First-principles data

NbPtS2Se2 (C2/m), on the lattice of TiPtS2Se2 by rVV10 => average nearest-neighbour interatomic distance 2.509 Å, mean bond length between the Nb site and its 6 nearest neighbours 2.578 Å
AlPtTa₃Nb₃ (R3, No. 146), +2.25% (0001) biaxial strain, out-of-plane dimension fixed by r2SCAN => average nearest-neighbour interatomic distance 2.684 Å, shortest center-to-vertex distance in the Pt coordination polyhedron 2.897 Å, maximum first-shell Pt–neighbour separation r_max 2.954 Å
rocksalt titanium nitride (Fm3̄m, No. 225), +2.25% (001) biaxial strain, out-of-plane dimension fixed by PBE => average nearest-neighbour interatomic distance 2.124 Å, shortest center-to-vertex distance in the N coordination polyhedron 2.124 Å, maximum first-shell N–neighbour separation r_max 2.171 Å
Ni₂PdPtGe₄ (Pm, No. 6), uniaxial ε_[001] = -3%, ε⊥ = 0 by PBE => average nearest-neighbour interatomic distance 2.424 Å, shortest center-to-vertex distance in the Ni coordination polyhedron 2.424 Å, maximum first-shell Ni–neighbour separation r_max 2.945 Å
PbVCSn (P3m1, No. 156), using the PbSiCSn cell parameters by rev-vdW-DF2 => average nearest-neighbour interatomic distance 2.409 Å, mean first-shell distance ⟨R⟩ for the V site 1.948 Å
Cu₂LiNaSe₂ (Immm, No. 71), +2% (001) biaxial strain, out-of-plane dimension fixed by PBEsol => average nearest-neighbour interatomic distance 2.412 Å, shortest center-to-vertex distance in the Cu coordination polyhedron 2.247 Å, maximum first-shell Cu–neighbour separation r_max 2.264 Å
Ni₂InYO₆ (R3, No. 146), using the BiInNi₂O₆ cell parameters by PBEsol => average nearest-neighbour interatomic distance 1.994 Å, mean bond length between the Y site and its 6 nearest neighbours 2.306 Å
TaSi₃C₂Ge₂ (Pm, No. 6), uniaxial ε_[100] = +1.6%, ε⊥ = 0 by PBE => average nearest-neighbour interatomic distance 2.064 Å, shortest center-to-vertex distance in the C coordination polyhedron 1.827 Å, maximum first-shell C–neighbour separation r_max 1.894 Å
orthorhombic silicon diselenide (Ibam, No. 72), +3% (100) biaxial strain, out-of-plane dimension fixed by r2SCAN+D3(BJ) => average nearest-neighbour interatomic distance 2.293 Å, shortest center-to-vertex distance in the Si coordination polyhedron 2.293 Å, maximum first-shell Si–neighbour separation r_max 2.293 Å
MoW₃Se₇Te (Cm, No. 8), +3.38% [001]/[010] shear strain by rVV10 => average nearest-neighbour interatomic distance 2.578 Å, shortest center-to-vertex distance in the Se coordination polyhedron 2.557 Å, maximum first-shell Se–neighbour separation r_max 2.595 Å
ordered Ge₀.₉Si₀.₁ (R3m, No. 160), +0.75% [11̄00]/[0001] shear strain by LDA => average nearest-neighbour interatomic distance 2.419 Å, shortest center-to-vertex distance in the Ge coordination polyhedron 2.386 Å, maximum first-shell Ge–neighbour separation r_max 2.442 Å
ordered Ge₀.₅Si₀.₅O₂ (P2₁, No. 4) by PBE (remark: doubtful) => average nearest-neighbour interatomic distance 1.673 Å
MoHfCN (R3m, No. 160), using the TiMoCN cell parameters by PBE => average nearest-neighbour interatomic distance 2.136 Å, mean bond length between the Hf site and its 6 nearest neighbours 2.172 Å
ilmenite-type manganese metastannate, +2.25% [112̄0]/[0001] shear strain by PBEsol (remark: not the ground state) => average nearest-neighbour interatomic distance 2.062 Å, shortest center-to-vertex distance in the O coordination polyhedron 2.056 Å, maximum first-shell O–neighbour separation r_max 2.357 Å
BiSbTe3, sheet, +1.5% biaxial strain in its plane by LDA => average nearest-neighbour interatomic distance 3.037 Å, thickness d from the bottommost to the topmost atom 7.285 Å, shortest center-to-vertex distance in the Bi coordination polyhedron 3.032 Å, maximum first-shell Bi–neighbour separation r_max 3.212 Å
titanium orthosilicate (F4̄3m, No. 216), using the ZrSiO₄ cell parameters by PBEsol => average nearest-neighbour interatomic distance 1.724 Å, mean bond length between the Ti site and its 4 nearest neighbours 1.881 Å